Computed values

Q: What does r2SCAN give for LaZn4 (space group Cmcm, no. 63)?
A: The average vacancy-set energy is 1.44 eV.

Task: estimate the r2SCAN result for Ge11PtTa18 (space group C2, no. 5).
Answer: shear modulus G 97 GPa and E-modulus 253 GPa

Q: What does r2SCAN give for the (110) surface of fluorite-type PtAl2 (space group Fm-3m)?
A: The surface energy is 1.5 J/m².

Task: estimate the DD-r2SCANH with spin-orbit coupling result for BeS2Zn (space group R3m, no. 160).
Answer: calculated Eg 4.5 eV

Q: What does r2SCAN+rVV10 give for CaSn4Te5 (space group R-3m, no. 166)?
A: The ΔHf is -0.6 eV per atom.

Q: What does r2SCAN give for WC-type SZr?
A: The ΔHf is -1.9 eV per atom.

Task: estimate the r2SCAN result for Ag2BeSe4Sn (space group I-4, no. 82).
Answer: ΔHf -0.5 eV per atom

Q: What does r2SCAN+rVV10 give for La2FeN3 (space group Immm)?
A: The magnetization M is 0.0 Bohr magnetons per atom.

Q: What does r2SCAN+rVV10 give for the (001) surface of GeSe3Si (space group C2/m, no. 12)?
A: The EA (semi-local DFT) is 4.11 eV and the ionization potential (semilocal DFT) is 5.11 eV.

Q: What does a fit to the RPA's screening (on r2SCAN's bands) give for MgO4Te (space group Cmcm, no. 63)?
A: The inverse screening length is 1.36 Å⁻¹.

Task: estimate the r2SCAN result for a neutral vacancy on the S sublattice (VS) in Ag3S4Sb (space group Pmn21, no. 31).
Answer: total magnetic moment change ΔM upon vacancy formation 0.00 μB

Task: estimate the r2SCAN result for CsCl-type CdTm (space group Pm-3m, no. 221).
Answer: shear modulus G 34 GPa and E-modulus 86 GPa